1. low-cristobalite SiO₂ (101) facet terminated by single silanols at 4.9/nm², O atom (in C7H9O2Si; bonded to C and Si; accepting an H bond from O) of the adsorbed product of the step O-SiPh(OMe)2* + H2O → O-SiPh(OH)(OMe)* + MeOH (earlier: SiPh(OMe)3 binds at O-H and loses OMe as MeOH), adsorbed at a surface density of 0.61 × 10¹⁴ per cm²: r2SCAN ΔSCF on r2SCAN+rVV10 geometries (remark: not checked against measurements; the product may have lower forms) core-level O 1s binding-energy shift (relative to O bonded to C and Si in gaseous SiPh(OMe)3) 0.18 eV, initial-state part of the O 1s shift (relative to O bonded to C and Si in gaseous SiPh(OMe)3) 0.93 eV, final-state (screening) part of the O 1s shift (relative to O bonded to C and Si in gaseous SiPh(OMe)3) -0.75 eV
2. beta-Ga2O3 (C2/m), B on Ga's site, tetrahedral Ga site, neutral, B relaxed off the site, 1e20 defects/cm³: PBEsol (partly with r2SCAN force constants) + T-matrix and Boltzmann transport (remark: the same calculation in r2SCAN missed its lab check) average mass-only phonon-defect scattering rate at 1.5 THz 0.30 ns⁻¹, average mass-only phonon-defect scattering rate at 2 THz 1.1 ns⁻¹, average mass-only phonon-defect scattering rate at 3 THz 5.1 ns⁻¹, average mass-only phonon-defect scattering rate at 4 THz 19 ns⁻¹, average mass-only phonon-defect scattering rate at 6 THz 47 ns⁻¹
3. bare bixbyite In2O3(111): PBEsol ΔSCF on r2SCAN+rVV10 geometries (remark: its calibration, in a metal, may not carry over) E_B(In 3d5/2) (interior site ~4 Å deep, E_vac = 0, calibrated to one experimental line) 449.30 eV
4. perovskite-phase BaTiO₃ with 2 tantalum substituted for titanium and 1 barium vacancy for every 8 formula units, energetically most favorable arrangement found, stress-free monoclinic cell (Cm): PBEsol (remark: not checked against measurements) frequency of the lowest optical mode at Γ in the 39-atom cell without LO-TO splitting 76 cm^-1, frequency of the hardest optical Γ mode in the 39-atom cell with no LO-TO correction 826 cm^-1
5. amorphous In-Ga-Zn-O (In:Ga:Zn = 5:1:3), Ga atom (bonded to 4 O at 1.82 to 1.88 Å) (the higher in coupling of 2 such), undefected host, quenched structure no. 1: r2SCAN (remark: such values missed their lab check; a learned potential made the glass) C_Q (e²qQ/h) of ⁷¹Ga 13.3 MHz, asymmetry η_Q of the quadrupole coupling tensor 0.73
6. c-silicon, Zn–Fe complex (Zn_Si–Feᵢ), net spin moment: 4 μB for charge 0, 3 μB for charge -1: HSE06 (remark: such energies were too low in their lab check) vertical luminescence energy for conduction-band electron capture, initial defect charge 0 0.27 eV, vertical defect-to-conduction-band transition energy, initial charge -1 0.45 eV, vertical photoluminescence energy for hole capture at charge -1 0.69 eV, vertical photoionization energy for hole emission from charge state 0 0.87 eV
7. W/TaN/W trilayer of bcc W(110) and approximately 5 Å of TaN quenched from the melt, minimum-energy sample out of 3 small ones, bottom layer first, close-packed directions ∥: LAK + Landauer transport (remark: the same calculation in r2SCAN missed its lab check on sharp joins of pure metals; a learned potential made the glass; the film has reacted with the leads) specific resistance 4.17 fΩ m², mean electron reflectivity 74.5 %, area-normalized Landauer conductance 0.1785 ×10¹⁵ S/m²
8. MoHCp2 adsorbed on Si-terminated hexagonal MoSi2(10-11): r2SCAN+rVV10//rev-vdW-DF2 (remark: the same calculation in rev-vdW-DF2 missed its lab check; the surface itself rearranges) E_f [reference phases: Mo(s), CH₄(g), H₂(g)] 10.94 eV
9. InGaZnO₄ with an amorphous structure, O atom (bonded to 3 In and 1 Ga at 2.11 to 2.25 Å), undefected host, quenched structure no. 3: r2SCAN with semicore states (remark: such values missed their lab check; a learned potential made the glass) ¹⁷O C_Q -2.28 MHz
10. hydroxyl-terminated α-Al₂O₃(0001) at a bridging OH coverage of 15.3 nm⁻², Al atom (bonded to 3 C, and to O of the surface) of intact adsorbed AlMe3, adsorbed at a surface density of 0.73 × 10¹⁴ per cm²: HSE06 ΔSCF on r2SCAN+rVV10 geometries (remark: not checked against measurements) Al 2p3/2 binding energy shift relative to Al bonded to 3 C in gas-phase trimethylaluminum -2.51 eV
11. gaseous RhCp⁻, anion of: (cyclopentadienyl)rhodium: ωB97M-V//ωB97X-D3(BJ) spin multiplicity of the ground state 4
12. pair of neutral B and K atoms in vacuum, lowest state identified, atoms colliding head-on, vs. initial relative kinetic energy: scalar-relativistic PBE0 (remark: not checked against measurements) r_min at 1 eV 1.829 angstrom, r_min at 3 eV 1.598 angstrom, r_min at 10 eV 1.254 angstrom, r_min at 30 eV 0.989 angstrom, r_min at 100 eV 0.731 angstrom, r_min at 300 eV 0.4899 angstrom
13. amorphous In-Ga-Zn-O (In:Ga:Zn = 4:2:3), Zn atom (bonded to 4 O; 3.05 Å from the defect) at interstitial H (charge -1; as H on metal; nearest metals In at 1.8 Å, Zn at 2.3 Å, In at 2.8 Å, Zn at 3.0 Å and Zn at 3.1 Å): r2SCAN (remark: not checked against measurements; a learned potential made the glass; usually not the lowest form at this charge; without the cell's charged background, about 0.2 eV higher per unit of positive charge; with the core hole its sign may differ) initial-state Zn 1s binding energy relative to the average for zinc in the defect-free film 0.15 eV, initial-state contribution to the Zn 1s binding energy shift, referenced to the same atom with no defect present 0.19 eV
14. the aqueous cleavage of the Ga-O bond of Ga(OH)2(H2O)-OIn(OH)2(H2O) (a cluster model of an oxide of In, Ga, Zn or Sn, such as IGZO or ITO) by HF2⁻, 3 further explicit waters, etchant at 1 mol/L, a path on which the metal first binds the new group: ωB97M-V/C-PCM//B3LYP-D4 (remark: this method missed its lab check; the change with temperature is unreliable; rough, as its top isn't a saddle; the metal has fewer neighbors than in many solids, so may react far more easily than its film; the metal may hold too few waters; ωB97M-V's barriers on metals are below measured ones; forms with a further bridge, which can be much lower, were left out) log10 of the per-bond transition state theory rate in s⁻¹ at 80 °C in 1 M etchant 11.1
15. reaction Rh(acac)(cod)* → Rh(cyclo[CH2CH2CHCHCH2CHCHCH])(acac)* + H* on Rh(111) precovered with 3.8 NH per nm², 1.57 nm² cell, acac: acetylacetonate, cod: 1,5-cyclooctadiene: r2SCAN+rVV10//rev-vdW-DF2 (remark: the same calculation in rev-vdW-DF2 missed its lab check on clean surfaces' barriers; the slab's lower magnetic state isn't used) activation energy (E_a) relative to the adsorbed reactant state 0.84 eV, difference in gas-referenced transition-state energy between the covered and clean surfaces (covered − clean) 0.91 eV
16. the Ni vacancy on Ni/Si-terminated δ-Ni2Si(001), ideal cut, lowest-energy termination: PBEsol + transition-state theory with r2SCAN vibrations (remark: the same calculation in r2SCAN missed its lab check on pure metals' adatoms; a lower path may exist; a lower form of the defect may exist; this ideal face wouldn't be stable in equilibrium) decimal logarithm of the defect diffusivity in cm²/s for surface migration across [010] at 300 °C -14.5, log₁₀ δD (surface mass transport, cm³/s, 100 °C, across [010], stoichiometric) -37.2, log₁₀ δD (surface mass transport, cm³/s, 300 °C, across [010], stoichiometric) -26.9, log₁₀ δD (surface mass transport, cm³/s, 400 °C, across [010], stoichiometric) -24.1
17. reaction Ta(SH)₂(g) + e⁻ → Ta(SH)⁺(g) + SH(g) + 2e⁻: B2GP-PLYP-D3(BJ)//ωB97X-D3(BJ) (remark: not checked against measurements; a ground state's spin is unsure; spin-contaminated) reaction threshold energy from thermochemistry at 0 K 11.15 eV
18. amorphous Si3N4 with 4.3 NH2 and 4.3 NH per nm², carrying the product of Ru(dmbd)(CO)3 → Ru(dmbd)(CO)2* + CO, reaction Ru(dmbd)(CO)2* + H2 → Ru(dmbd)(CO)(H2)* + CO (with the co-reactant's H-H bond parted), 1.16 nm² supercell, gas pressure 10 Pa: transition-state theory on HSE06-D3(BJ)//r2SCAN+rVV10 (remark: not checked against measurements; its edge-sharing tetrahedra may be unusually reactive; one patch of a glass that a learned potential made; the ligand could probably leave far faster unaided; the slab has a lower form; with estimated vibrations) log10 of the surface reaction rate constant relative to the adsorbed state, k in s⁻¹, T = 250 °C -9.4
19. the aqueous half-reaction [Cu(CN)(H2O)4]⁺ + e⁻ ⇌ [Cu(CN)(H2O)3] + H2O, ligand, in any protonation state: cyanide: PBE0-D3(BJ)/SMD//B3LYP-D4 with no outer waters and a literature proton hydration energy (remark: the same calculation in ωB97M-V/SMD missed its lab check; the method's mean absolute error on like measurements is 0.38 V) standard half-cell reduction potential versus SHE 0.73 V
20. O-precovered Ru(0001) (0.25 ML, hcp sites, 2×2), Cl atom (bonded to In, and to Ru of the surface; one of 2 alike) of intact adsorbed InCl3, adsorbed at a surface density of 0.99 × 10¹⁴ per cm²: RPBE ΔSCF on r2SCAN+rVV10 geometries (remark: not checked against measurements; partly dissociated, with a bond stretched by over 18%; at best metastable, as a reacted form is lower) chemical shift of the chlorine 2p3/2 binding energy relative to chlorine bonded to indium in InCl₃ vapour, corrected by adding the work function of the adsorbate-free surface -3.22 eV
21. pair of neutral Ti and Se atoms in vacuum, lowest electronic state found, unrestricted calculation: scalar-relativistic r2SCAN ⟨S²⟩ at 1.2 Å 6.01, ⟨S²⟩ at 1.3 Å 6.01, ⟨S²⟩ at 1.4 Å 2.01, ⟨S²⟩ at 1.5 Å 2.01, ⟨S²⟩ at 1.6 Å 2.01, ⟨S²⟩ at 1.8 Å 2.02
22. gas-phase reaction Be(OEt)2 → Be(OEt) + OEt: a collision-limit estimate on ωB97M-V//PBE0-D3(BJ) (remark: not checked against measurements) upper bound on log10(k∞/s⁻¹) at 200 °C -37.1, upper bound on log10(k∞/s⁻¹) at 300 °C -27.2, upper bound on log10(k∞/s⁻¹) at 400 °C -20.2
23. amorphous SiBCN (hydrogen content 8 at.%, cell composition Si₂₈B₂₄N₅₄C₈H₁₀), one CO2 molecule, energetically preferred site in one glass model, centered 2.78 Å from the nearest atom of the unperturbed network, closest approach O–H at 2.20 Å, guest at rest: r2SCAN+rVV10 (remark: the glass is a bond-switching model; for the intact gas, which may also react with the glass) highest harmonic eigenfrequency of the guest with the glass immobilised 2390 cm^-1, 2nd highest harmonic vibrational wavenumber of the guest in the rigid glass 1340 cm^-1, 3rd highest harmonic frequency of the guest (host atoms fixed) 620 cm^-1, 4th highest harmonic frequency from the guest-only partial Hessian 570 cm^-1, 5th highest harmonic frequency from the guest-only partial Hessian 200 cm^-1, 6th highest harmonic frequency from the guest-only partial Hessian 140 cm^-1
24. Si(OEt)4 adsorbed on bare monoclinic ZrO2(-111), coverage 0.75 per nm², intact: rev-vdW-DF2//r2SCAN+rVV10 (remark: not checked against measurements) ΔE_ads (negative means binding) -2.74 eV
25. pair of neutral Cd and Re atoms in vacuum, pair potential normalized to the Coulomb repulsion of the bare nuclei, lowest electronic state obtained: scalar-relativistic r2SCAN (remark: not checked against measurements) screening function at r = 0.4 Å 0.0618, screening function at r = 0.45 Å 0.0481, screening function at r = 0.5 Å 0.0379, screening function at r = 0.6 Å 0.0247, screening function at r = 0.7 Å 0.0165, screening function at r = 0.8 Å 0.0111
26. surface step Al(Me-amd)(C₂H₅)* → Al(C₂H₅)* + Me-amd* on the Al/Ir-terminated IrAl(110) surface, Me-amd: N,N'-dimethylacetamidinate: harmonic transition-state theory on rev-vdW-DF2 (remark: this method missed its lab check on barriers; the saddle has no imaginary mode on a rigid slab) base-10 logarithm of the forward reaction rate constant in s⁻¹ at 200 °C 10.7, base-10 logarithm of the forward reaction rate constant in s⁻¹ at 300 °C 11.1, base-10 logarithm of the forward reaction rate constant in s⁻¹ at 400 °C 11.4, log10(k_rev/s⁻¹) at 300 °C, per site at unit coverages 9.8
27. formation of CCCC* and adsorbed atomic carbon from CCCCC* on Ru/Si-terminated RuSi(110) (structure type CsCl): RPBE//rev-vdW-DF2 activation energy (E_a) relative to the adsorbed reactant state 2.08 eV
28. gas-phase ion-pair formation e⁻ + BMe3(PH3) → BMe2(PH3)⁺ + CH3⁻ + e⁻: PBE0-D3(BJ)//ωB97X-D3(BJ) (remark: not checked against measurements) reaction threshold energy from thermochemistry at 0 K 9.10 eV
29. the gas-phase dissociative ionization e⁻ + CH2SH → H2CS + H⁺ + 2 e⁻, parent molecule: sulfanylmethyl radical: r2SCAN-D4//ωB97X-D3(BJ) (remark: not checked against measurements) reaction threshold energy from thermochemistry at 0 K 15.69 eV
30. the reaction MoO2(acac)2* + H* → MoO2(acac)* + Hacac* on Mo(110), Hacac: acetylacetone (enol), acac: acetylacetonate: rev-vdW-DF2 (remark: this method missed its lab check; the saddle is only one stage's, and another may be higher; DFT didn't follow the whole path) ΔE‡ from the separately adsorbed reactants 1.73 eV
31. [Fe(C₂H₃N)(H₂O)₅]³⁺ in aqueous solution, octahedral, sextet, ligand bound by 1 N; ligand, in any protonation state: acetonitrile: B3LYP-D4/C-PCM with no outer waters highest harmonic frequency 3790 cm^-1
32. gaseous NCl, name: nitrogen monochloride: binary-encounter-Bethe (BEB) theory on Hartree-Fock orbitals with an ωB97M-V threshold (remark: not checked against measurements) maximum total electron-impact ionization cross section 4.55 Å², energy of the electron-impact ionisation cross-section maximum 79 eV